DFT-r2SCAN gives Hf2N4Ta3 (space group P-3m1, #164) a formation energy of -1.35 eV/atom. MS-B86bl gives C3Si7 (space group R3m) a formation energy of 0.35 eV/atom. PET-OMAD-S (machine-learned potential) gives Cd3S2Te2Zn (space group R3m, #160) a formation energy of -0.49 eV/atom. AM05 gives B3N2P (space group I-4m2, #119) a formation energy of -0.54 eV/atom. BLYP gives CoNi4Pd (space group Cmmm, #65) (remark: doubtful: it includes the strain energy of another functional's geometry) a formation energy of 0.08 eV/atom. DFT-r2SCAN gives Al5Rh3 (space group Fmm2, #42) a formation energy of -0.73 eV/atom. DFT-PBEsol gives C2GaInSc4 (space group P-6m2, #187) a formation energy of -0.58 eV/atom. optB88-vdW predicts that AgAuBa2Se2Te4Y2 (space group Amm2, #38) (remark: doubtful: it includes the strain energy of another functional's geometry) has a formation energy of -1.39 eV/atom. RPA@r2SCAN gives BaCoLaS4 (space group I4mm, #107) a formation energy of -1.67 eV/atom. DFT-r2SCAN predicts that CrW3Si8 (space group C222) has a formation energy of -0.17 eV/atom. r2SCAN+D3(BJ)-ATM predicts that CaSe2 (space group C2/c, #15) has a formation energy of -1.48 eV/atom. DFT-PBEsol predicts that AlNi2Ti (space group P63/mmc, #194) has a formation energy of -0.57 eV/atom.